Calculations on AgCdCuS4Sn (space group I-4) with DFT-r2SCAN (remark: without LO-TO splitting) yield an ω_max(Γ) of 335 1/cm.
With DFT-PBEsol, we obtain for Co8Sn (space group I4/mmm) a C13 of 162.2 GPa, a C33 of 297.2 GPa, a C44 of 127.4 GPa, a highest spin moment of any atom of 1.473 μ_B, a Poisson's ratio from the Hill-averaged bulk and shear moduli of 0.304 and a longitudinal sound velocity v_l (polycrystalline) of 5.867 km s⁻¹.
Calculations on IrTaV2 (space group P42/mmc) with DFT-HSE06 yield a formation energy per atom of -0.5 eV per atom.
Calculations on Al4CuMg (space group C2/m) (lattice fixed to that of MgAgAl4) with DFT-r2SCAN yield an average nearest-neighbor distance of 2.824 Å and a mean Cu-site bond distance (CN = 12) of 2.887 Å.
Calculations on ordered ZnS0.75Te0.25 (space group P3m1) with Stillinger-Weber (force field) yield a bulk modulus of 107 GPa.
Calculations on ordered Mg0.5Zn0.5S (space group I-42d) with DFT-PBEsol (remark: without LO-TO splitting) yield an ω_max(Γ) of 354 1/cm.
With AM05, we obtain for TaVSn2 (space group I4mm) (at 2 GPa) a calculated bandgap of 0.0 eV.
Calculations on BeAu2SiTe4 (space group I-4) with DFT (LDA) (remark: doubtful: it includes the strain energy of another functional's geometry) yield a formation energy per atom of -0.1 eV per atom.
With WC, we obtain for ordered Ga0.5In0.5S0.5Se0.5 (space group R3m) (lattice fixed to that of ScInSSe) a D(E) averaged from about 0.2 eV below to about 0.2 eV above E_F of 0.131 states/eV per atom.
With DFT-PBEsol, we obtain for AlGaSc (space group Cmcm) a bulk modulus of 89 GPa.
Calculations on HfNbSi (space group Ima2) with DFT-HSE06 yield a D(E) averaged from about 0.2 eV below to about 0.2 eV above E_F of 0.475 states/eV per atom.
Calculations on Ag2HgSnS2Te2 (space group C2) with r²SCANh yield a calculated bandgap of 0.6 eV.
Calculations on Al3GaP2Sb2 (space group Pm) with DFT (LDA) yield a V/N of 24 A^3/atom.
Calculations on LiGeP (space group R3m) with BEEF-vdW yield a V/N of 24 A^3/atom.
Calculations on MgCd6SeTe6 (space group R3m) with DFT-PBEsol yield a CBM effective mass of 0.07 m_0.
With HSE06+D3(BJ), we obtain for ordered Hf0.6Zr0.4S1.2Se0.8 (space group P3m1) (remark: without LO-TO splitting) an ω_max(Γ) of 362 1/cm.